Si52N56H16 model of Si-rich a-SiN:H with 13% hydrogen content, one HF molecule, lowest-energy interstitial site of one cell, centre 2.29 Å from the nearest pristine host atom, shortest contact with the host H···N 1.62 Å by rev-vdW-DF2 on r²SCAN+rVV10 geometries (remark: not checked against measurements; the glass is a bond-switching model; for the intact gas, which may also react with the glass) => solution energy (relative to the free gas, negative if bound) -0.74 eV
silver cluster containing 6 atoms, supported on rhodium(111), lowest in energy among the flat-lying isomers by DFT (PBEsol) => d_min(Ag-Ag) in the cluster 2.78 Å, closest contact with a surface Rh atom 2.68 Å, Σq_Bader over the cluster atoms 0.24 e, net Hirshfeld spin moment of the cluster 0.0 μB, cluster–substrate binding energy excluding the relaxation of the detached cluster (positive = bound) 8.77 eV
amorphous HfO2 with 6.7 F per nm², surface Hf atom (bonded to 5 O and F, and to Cl of the adsorbate; 3.2 Å below the adsorbate-free surface's top heavy atom) beside reacted HCl (split into Cl (on Hf) and H (on O)), coverage 0.84 per nm² by PBEsol ΔSCF on r²SCAN+rVV10 geometries (remark: its lab check passed, but had no case like this; one small patch, and a learned potential made the glass; the surface is metastable, as it has a lower form; other products may be lower; less sure for a transition metal in a compound) => Hf 4f7/2 BE shift from the substrate signal 0.46 eV
bare GaAs(110), surface Ga atom (bonded to 3 As, and to O of the adsorbate; 0.5 Å below the adsorbate-free surface's top heavy atom; one of 2 alike) beside intact adsorbed O2, coverage 0.74 per nm² by HSE06 ΔSCF on r²SCAN+rVV10 geometries (remark: its lab check passed, but had no case like this; a bond of the surface opens) => Ga 2p3/2 BE shift from the substrate signal 0.28 eV
Sr/W co-substituted Pca2₁ HfO2 (Sr on 3.12% of cation sites, W on 3.12% of cation sites), no applied stress, one quasirandom Hf30SrWO64 supercell, single-domain homogeneous reversal by way of the T phase (P4_2/nmc) by r2SCAN meta-GGA (remark: not checked against measurements; the tetragonal structure is distorted) => energy of the switched state referenced to the as-built state, dopants staying on the same sites -6.4 meV per formula unit, spontaneous polarization P_s (half the switched charge along c) 50.5 μC/cm²
elementary step Ta(CH3O)5(NH3)* → Ta(CH3OH)(CH3O)4(NH2)* on the N termination of ε-TaN(10-11) by rev-vdW-DF2 (remark: this method missed its lab check; the barrier may be too low, as DFT didn't follow the whole path; a much lower path may exist) => forward barrier E_a,fwd, referenced to the adsorbed reactant 1.88 eV
iridium(IV) oxide [P42/mnm], iron diffusion via vacancies, substitutional on the Ir site, paired with an Ir vacancy, chemical potentials limited by the elemental phases or spontaneous vacancy formation, competing compounds neglected by RPBE on r²SCAN geometries (remark: the same calculation in r2SCAN missed its lab check; a saddle isn't fully relaxed; a lower path may be missing; diffusion in real samples may be far faster) => diffusion activation energy at the equilibrium vacancy concentration under Ir-rich conditions 6.01 eV, diffusion activation energy at the equilibrium vacancy concentration under O-rich conditions 4.18 eV
titanium disilicide [Fddd], silver atoms randomly occupying titanium lattice sites, Ti-site fraction 19%, overall site fraction 6.2/100 by DFT (PBEsol) => RMS atomic displacement from lattice sites 0.11 Å, maximum principal strain across cells, referenced to the volume-matched perfect crystal, with an uncertainty of up to 2 percentage points 1.1 %
a shorted capacitor of polar (Pca21) Hf0.5Zr0.5O2 (111) between Rh(111) electrodes, 6 cation planes thick, ordered alloy, fcc Rh strained to fit the film, abrupt single-domain model, polarization counted from cubic fluorite, with 1/2 O added for each outermost cation at its top interface, polarized toward the top interface by LDA on r²SCAN+rVV10 geometries (remark: not checked against measurements; includes any change in the interface's reconstruction) => oxidation energy of the stoichiometric interface (relative to O2 at 0 K, uncorrected) -2.73 eV per O added
Ge(110), with one H on each top Ge atom, etch step (*Ge)Ge(OH)3 + H2O(g) + NH3(g) → *GeH + Ge(OH)4(g) + NH3(g) (H2O breaking the last Ge-Ge back bond, with NH3 as the proton's relay; once the site has reacted with 2 H2O), 1.36 nm² cell by HSE06-D3(BJ)//r²SCAN+rVV10 (remark: its k-points omit Γ, so the gap may be too wide; may include the relief of strain in an etched pit) => theoretical HOMO–LUMO gap of the thin slab after the step (including surface states, any gaseous product removed) 2.52 eV, vacuum-referenced energy of the slab's highest occupied state after reaction and desorption of any volatile product -5.19 eV, E_LUMO − E_vac of the slab (after the step, any gaseous product desorbed) -2.67 eV
Al(CH3)Cl2* → AlCl2* + CH3* on Co(0001) by harmonic transition-state theory on rev-vdW-DF2 (remark: this method missed its lab check on barriers; a bond is so stretched that an adsorbate may be little more than its pieces; the barrier may be far too high, as the path may not begin at the reactant's lowest pose; no saddle, as the path falls straight to the products) => log10 of the forward rate constant in s⁻¹ at 200 °C 8.5, log10 of the forward rate constant in s⁻¹ at 300 °C 9.1, log10 of the forward rate constant in s⁻¹ at 400 °C 9.5
A-lanthanum sesquioxide, point defect Sr_La, spin state with total moment 1 μB for defect charge 0 and 0 μB for defect charge -1 by DD-r²SCAN (remark: the same atoms are lower as another defect; the host also self-traps holes; such values missed their lab check) => Franck-Condon photoionization energy for hole release from charge 0 2.12 eV
Ti-doped monoclinic Hf0.5Zr0.5O2 (P21/c) with 12.5% of cation sites substituted, film constrained in plane to the (001) net of the polar phase, biaxially strained by -2%, own lowest-energy orientation, alloy modeled by one Hf14Zr14Ti4O64 SQS by r2SCAN meta-GGA (remark: not checked against measurements) => shortest axis of the pseudocubic unit cell 4.909 Å, intermediate-length cell edge in the pseudocubic setting 5.161 Å, longest pseudocubic lattice parameter 5.330 Å
amorphous multicomponent oxide with In, Ga and Zn cations in a mole ratio of 2:1:3, In atom (neighbours O at 2.06, 2.07, 2.24, 2.25 and 2.42 Å; H at 1.95 Å; nearest metal In at 3.12 Å; 1.95 Å from the defect) at an O vacancy holding two H (charge +2; as one H on metal and a hydroxyl; the missing O was bonded to 2 In and 2 Zn; nearest metals In at 2.1 Å, In at 2.2 Å, Zn at 2.6 Å, Zn at 3.1 Å and Zn at 3.2 Å) by HSE06 ΔSCF on r²SCAN geometries (remark: not checked against measurements; a learned potential made the glass; without the cell's charged background, about 0.2 eV higher per unit of positive charge) => In 3d XPS binding energy shift vs. the mean over In atoms in the defect-free film 0.16 eV
the gas-phase protolysis AlF3 + PH3 → Al(PH2)F2 + HF by PBE0-D3(BJ)//ωB97X-D3(BJ) => enthalpy change of the reaction at 298 K 109.3 kJ/mol
rock-salt tantalum(IV) carbide, V_Ta-Zr_Ta associate, in the energetically most favorable arrangement on its migration route by r2SCAN meta-GGA (remark: a rival form or path lies close; not checked against measurements) => relaxation volume 0.8 Å^3